First-principles data

Task: estimate the r2SCAN molecular dynamics result for one impact of a neutral 50 eV Ar atom on clean (110)-oriented molybdenum surface (launched straight down at a 0 K slab, toward a spot 0.1 Å from the middle of the widest space between top atoms, on a line 1.56 Å from one top Mo and 1.72 Å from a second, depths counted down from the highest host atom, negative values lying above it) (remark: one trajectory, not a mean).
Answer: depth of the projectile at t = 0.8 fs -3.92 Å, depth of the projectile at t = 5 fs -3.27 Å, depth of the projectile at t = 9.2 fs -2.62 Å, depth of the projectile at t = 13.4 fs -1.97 Å, depth of the projectile at t = 17.7 fs -1.32 Å and depth of the projectile at t = 22.4 fs -0.68 Å

Task: estimate the r2SCAN molecular dynamics result for one impact of a neutral 50 eV Ar atom on chlorinated HfO2(-111) (monoclinic) with 2.3 terminal Cl and 6.9 bridging Cl per square nanometre (0° incidence, aimed 0.1 Å from the midpoint of the widest opening between the uppermost atoms, line of flight 0.14 Å from an O atom lying 0.6 Å beneath the top and 1.89 Å from a Hf atom lying 0.1 Å beneath the top, T_slab = 0 K, depths below the topmost host atom (negative above)) (remark: the slab is thin for this impact; one trajectory, not a mean).
Answer: depth of the projectile at t = 0.8 fs -4.82 Å, depth of the projectile at t = 5 fs -4.17 Å, depth of the projectile at t = 9.2 fs -3.52 Å, depth of the projectile at t = 13.4 fs -2.87 Å, depth of the projectile at t = 17.7 fs -2.22 Å and depth of the projectile at t = 22.2 fs -1.57 Å

Task: estimate the r2SCAN molecular dynamics result for one impact of a neutral 25 eV Kr atom on clean Si(100) surface with the p(2×2) buckled-dimer reconstruction (normal incidence, impact parameters 1.79 Å to top-layer Si and 0.84 Å to Si at depth 1.4 Å, slab at 0 K, depth measured from the topmost host atom, positive inward) (remark: one trajectory, not a mean).
Answer: depth of the projectile at t = 1.3 fs -3.45 Å, depth of the projectile at t = 9.8 fs -2.80 Å, depth of the projectile at t = 18.5 fs -2.15 Å, depth of the projectile at t = 27.2 fs -1.51 Å, depth of the projectile at t = 36.3 fs -0.86 Å and depth of the projectile at t = 46.3 fs -0.23 Å

Task: estimate the r2SCAN molecular dynamics result for one impact of a neutral 50 eV Ar atom on β-Si3N4(0001) with 6.0 F per nm² and 6.0 NH per nm² (normal incidence, impact parameters 0.15 Å to H (0.7 Å above the surface) and 0.52 Å to N (0.2 Å below), slab at 0 K, depth measured from the topmost host atom, positive inward) (remark: one trajectory, not a mean).
Answer: depth of the projectile at t = 24.1 fs -0.48 Å, depth of the projectile at t = 31.7 fs 0.12 Å, depth of the projectile at t = 76.2 fs 0.96 Å, depth of the projectile at t = 139 fs -0.59 Å, depth of the projectile at t = 185.4 fs -2.45 Å and depth of the projectile at t = 212.6 fs -3.66 Å

Task: estimate the r2SCAN molecular dynamics result for one impact of a neutral 25 eV He atom on bare W(100) (incident along the normal, on a line that passes 1.45 Å from W at the top and 1.70 Å from W at the top, slab at 0 K, depths below the host's highest atom, negative above it) (remark: one trajectory, not a mean).
Answer: depth of the projectile at t = 0.4 fs -3.17 Å, depth of the projectile at t = 2.3 fs -2.52 Å, depth of the projectile at t = 4.1 fs -1.87 Å, depth of the projectile at t = 6 fs -1.22 Å, depth of the projectile at t = 8 fs -0.58 Å and depth of the projectile at t = 10.1 fs 0.07 Å

Q: What does r2SCAN molecular dynamics give for one impact of a neutral 75 eV Ar atom on clean (111)-oriented copper surface (launched straight down at a 0 K slab, toward a spot 0.1 Å from the middle of the widest space between top atoms, on a line 1.36 Å from one top Cu and 1.47 Å from a second, depths counted down from the highest host atom, negative values lying above it) (remark: one trajectory, not a mean)?
A: The depth of the projectile at t = 0.7 fs is -3.72 Å, the depth of the projectile at t = 4.1 fs is -3.07 Å, the depth of the projectile at t = 7.5 fs is -2.42 Å, the depth of the projectile at t = 11 fs is -1.77 Å, the depth of the projectile at t = 14.5 fs is -1.12 Å and the depth of the projectile at t = 18.2 fs is -0.48 Å.

Q: What does r2SCAN molecular dynamics give for one impact of a neutral 50 eV Ar atom on a-SiO2 with 2.1 OSi(CH3)3 and 2.1 OH per nm² (θ_i = 0°, aimed at a spot 0.1 Å from the highest-lying Si atom, trajectory line 1.55 Å from H lying 1.8 Å above the top and 1.67 Å from H lying 1.9 Å above the top, T = 0 K, depth counted down from the host's highest atom, negative above it) (remark: one trajectory, not a mean; a learned potential made the glass)?
A: The depth of the projectile at t = 0.8 fs is -4.37 Å, the depth of the projectile at t = 5 fs is -3.72 Å, the depth of the projectile at t = 9.2 fs is -3.07 Å, the depth of the projectile at t = 13.4 fs is -2.43 Å, the depth of the projectile at t = 17.8 fs is -1.81 Å and the depth of the projectile at t = 23.5 fs is -1.19 Å.

Task: estimate the r2SCAN molecular dynamics result for one impact of a neutral 25 eV Ar atom on single-layer WSe2 nanosheet (normal incidence (polar angle 0°), impact parameter 0.1 Å to the highest W atom and 1.84 Å and 1.87 Å to two top-layer Se atoms, slab temperature 0 K, depths below the host's topmost atom, negative above) (remark: one trajectory, not a mean).
Answer: depth of the projectile at t = 1.2 fs -3.42 Å, depth of the projectile at t = 7.1 fs -2.77 Å, depth of the projectile at t = 13.1 fs -2.12 Å, depth of the projectile at t = 19.2 fs -1.48 Å, depth of the projectile at t = 26.4 fs -0.84 Å and depth of the projectile at t = 42.9 fs -0.18 Å

Task: estimate the r2SCAN molecular dynamics result for one impact of a neutral 25 eV F atom on unsupported monolayer graphene (perpendicular impact on a slab at 0 K, lateral offsets of 1.10 and 1.11 Å from two uppermost C atoms, depth positive below the highest host atom and negative above) (remark: one trajectory, not a mean).
Answer: depth of the projectile at t = 35.2 fs 0.15 Å, depth of the projectile at t = 46.2 fs 0.51 Å, depth of the projectile at t = 68.6 fs 1.70 Å, depth of the projectile at t = 77.2 fs 2.33 Å, depth of the projectile at t = 85.9 fs 2.94 Å and depth of the projectile at t = 104.3 fs 4.19 Å

Q: What does r2SCAN molecular dynamics give for one impact of a neutral 25 eV Ar atom on bare MgO(100) (incident along the normal, on a line that passes 1.09 Å from O at the top and 1.11 Å from Mg at the top, slab at 0 K, depths below the host's highest atom, negative above it) (remark: one trajectory, not a mean)?
A: The depth of the projectile at t = 38.1 fs is -0.63 Å, the depth of the projectile at t = 79 fs is -0.26 Å, the depth of the projectile at t = 129.9 fs is -1.44 Å, the depth of the projectile at t = 154.5 fs is -2.74 Å, the depth of the projectile at t = 165.7 fs is -3.38 Å and the depth of the projectile at t = 188.1 fs is -4.66 Å.

Q: What does r2SCAN molecular dynamics give for one impact of a neutral 50 eV Kr atom on (2×1)-reconstructed Si0.5Ge0.5(100) surface with every dimer atom capped by a single Cl (normal incidence, impact parameter 0.53 Å to Cl (2.0 Å above the top) and 1.22 Å to Ge (at the top), slab at 0 K, at the instant of peak force on the projectile) (remark: the slab is thin for this impact; one trajectory, not a mean)?
A: The instantaneous penetration depth of the projectile from the topmost host atom (negative above it) is -3.20 Å.